DFT results

We ran HSE06 on r2SCAN geometries on a Zn atom (bonded to 3 O and 1 H; to 4 O without the defect; 1.57 Å from the defect) at an O vacancy holding one H (charge -1; as H on metal; the missing O was bonded to 1 In and 2 Zn; nearest metals Zn at 1.6 Å, Zn at 1.8 Å, In at 1.8 Å, Zn at 2.8 Å and In at 2.9 Å) in amorphous In-Ga-Zn oxide (In:Ga:Zn = 1:1:4) (remark: such values missed their lab check; a learned potential made the glass; metals trap two of the electrons, and in HSE06 such forms are almost never as stable as charge +1) and found that its nuclear quadrupole coupling constant C_Q of ⁶⁷Zn is 20.5 MHz. We ran ωB97M-V//ωB97X-D3(BJ) on the gas-phase dissociative ionization e⁻ + Cu(nacnac)(NCMe) → Cu(NCMe)⁺ + nacnac + 2 e⁻ (NCMe: acetonitrile, nacnac: N,N'-dimethyl-2,4-pentanediiminato) (remark: not checked against measurements) and found that its thermochemical threshold at 0 K is 9.38 eV. When a C atom (bonded to H, N and C; one of 2 alike) of intact adsorbed pyridine on clean (110) surface of In0.5Ga0.5As (coverage 0.69 per nm²) is calculated with HSE06 ΔSCF on r2SCAN+rVV10 geometries (remark: its lab check passed, but had no case like this; the alloy is an ordered stand-in; less sure, as electrons probably drifted into a level that the hole pulls down), the C 1s core-level binding energy (CLBE, from the surface's pre-adsorption vacuum level, aligned to one measured peak) is 291.03 eV. We ran rev-vdW-DF2 + harmonic transition-state theory on F in-diffusion at θ-CuAl2(001) (Al termination) (1.4 F atoms/nm², from its most stable site up to 2.15 Å deep to that 2.15 to 5 Å deep) (remark: not checked against measurements) and found that its log₁₀[k(200 °C)/s⁻¹] is 7.3, its log₁₀[k(300 °C)/s⁻¹] is 8.3 and its log₁₀[k(400 °C)/s⁻¹] is 8.9. When a (100)-oriented anatase TiO2/ZrO2 superlattice (2 and 2 cation planes in turn, stress-free, space group P2/c, the ideal anatase cell's axes) is calculated with r2SCAN+rVV10 (remark: this method missed its lab check), the soft-mode frequency along the a axis is 253 1/cm, the soft-mode frequency along the b axis is 83 1/cm, the soft-mode frequency along the c axis is 185 1/cm, the fraction of the a-axis ionic permittivity due to the soft mode is 0.39, the Δε_soft/ε_ion along b is 0.20 and the relative weight of the soft mode in the phonon part of the permittivity (E ∥ c) is 0.22. We ran RPBE//r2SCAN+rVV10 on the reaction Pb* + F* + HI(g) → PbI* + HF(g) at a top Pb atom (originally bonded to 7 F) on PbF2(111) in the β phase (1.35 nm² cell) (remark: not checked against measurements; may include a rearrangement of the surface) and found that its ΔE_uptake of the ligand is 0.53 eV. When an O atom (of a hydroxyl; neighbours Ga at 2.05 Å (which has 6 O), In at 2.26 Å (5 O), In at 2.54 Å (5 O); H at 0.984 Å; 0.98 Å from the defect) at interstitial H (charge +1; as a hydroxyl; nearest metals Ga at 2.4 Å, In at 2.6 Å, Zn at 2.6 Å, Ga at 2.8 Å and In at 3.1 Å) in amorphous InGaZnO_x (In/Ga/Zn molar ratio 3/2/1) is calculated with r2SCAN with a full core hole (remark: such values missed their lab check; a learned potential made the glass), the defect-induced shift of the same atom's O K-edge onset is 1.72 eV and the shift of the intensity-weighted mean energy of the O K-edge absorption vs. the same atom with the defect absent is 0.76 eV. We ran HSE on the complex formed by an O vacancy and a F-on-O substitution in theta-aluminum(III) oxide (charge 0, spin 1/2, on the O site with 3 Al at a mean 1.83 Å and the O site with 3 Al at a mean 1.79 Å, about C1 symmetry) and found that its total spin-up minus spin-down population of the Al atoms is 0.69 electrons, its total spin-up minus spin-down population of the F atoms is 0.04 electrons and its total spin-up minus spin-down population of the O atoms is 0.28 electrons. When the reaction ZrCl4 → ZrCl3* + Cl* (dissociative adsorption) on adsorbate-free Ge(100) reconstructed p(2×2) with buckled dimers (1.28 nm² cell) is calculated with r2SCAN+rVV10 (remark: this method missed its lab check on barriers), the transition-state energy relative to the adsorbed state is 0.18 eV, the TS energy vs. separated reactants is -1.00 eV and the reverse barrier height E_b,rev is 0.01 eV. We ran optB86b-vdW on r2SCAN geometries on vacancy-mediated migration of Bi in cubic rhodium aluminide (Pm-3m) (on Rh's site, paired with a vacancy of Rh) (remark: not checked against measurements; an upper bound; activation energies built on it missed their lab check) and found that its migration barrier in all three dimensions is 3.17 eV and its energy of the highest solute–vacancy exchange transition state above the lowest-energy solute–vacancy pair is 1.50 eV. When an O atom (bonded to 1 In and 3 Zn; 2.20 Å from the defect) at interstitial H (charge +1; as a hydroxyl; nearest metals In at 2.5 Å, Zn at 2.5 Å, Zn at 2.6 Å, Zn at 2.8 Å and Zn at 2.8 Å) in amorphous ternary oxide containing indium and zinc in a mole ratio of 1 to 5 is calculated with r²SCAN (remark: not checked against measurements; a learned potential made the glass; includes a lasting rearrangement of the glass; without the cell's charged background, about 0.2 eV higher per unit of positive charge; with the core hole its sign may differ), the initial-state O 1s core-level shift (CLS) from the mean O binding energy in the defect-free film is -0.20 eV and the initial-state O 1s core-level shift (CLS) from the same atom's binding energy in the pristine structure is -0.07 eV. When a Co-on-Sn substitution in rutile tin(IV) oxide (P42/mnm) (charge +1, spin 1, about C2v symmetry, nucleus: Sn with 6 O at 2.04 to 2.13 Å, 3.58 Å from the atom with the most spin, mean of 2 alike) is calculated with HSE (remark: the ground state is unsure; the isotropic part lacks core polarization), the isotropic ¹¹⁹Sn hyperfine coupling constant A_iso is -7.79 MHz and the anisotropic ¹¹⁹Sn hyperfine coupling constant b (A∥ = a + 2b) is 0.67 MHz. We ran B3LYP-D4/C-PCM on the first transition state for acid hydrolysis with H3O⁺ of the SiO2 cluster model Si(OSiH3)(OH)2-OSiH3 at its Si-O bond, in water (no further explicit waters, etchant at 1 mol/L, associative path; at this point: Si-O forms) and found that its Si(central)–O(leaving) bond length is 1.770 Å, its imaginary frequency magnitude is 121 1/cm, its Si-O distance (forming bond) is 2.696 Å and its ∠(incoming group···central atom–leaving group) is 169 degrees. We ran optB88-vdW//rev-vdW-DF2 on Ti(HCl)CpNCl2 adsorbed on N/Ti-terminated TiN(100) (remark: the same calculation in rev-vdW-DF2 missed its lab check; some starts fell apart, so it may be short-lived) and found that its formation energy relative to Ti(s), CH4(g), HCl(g), NH3(g) and H2(g) is -0.55 eV. We ran r2SCAN+rVV10 on a free-standing (111) film of 6 cation layers cut from polar orthorhombic (Pca21) ZrO2 (polar axis c, with 1 × (OH⁻ added on the positive face and H⁺ added on the negative face), doped with 2 Al for Zr and 1 O vacancy per 46 Å² cell, dopants in the middle layers) (remark: not checked against measurements; sensitive to the arrangement of H; its sign can depend on which middle layer the dopants took) and found that its change in vacuum-level offset upon doping (positive-polarization face minus negative-polarization face) is 0.28 eV. When a Ba-on-Sc substitution in cubic scandium sesquioxide (on the 8a site with 6 O neighbours at a mean 2.12 Å) is calculated with HSE, the Ba–O nearest-neighbour bond length for charge +1 is 2.45 Å, the displacement of Ba from the lattice site in charge state +1 is 0.45 Å, the Ba–O nearest-neighbour bond length for charge -1 is 2.44 Å and the displacement of Ba from the lattice site in charge state -1 is 0.46 Å.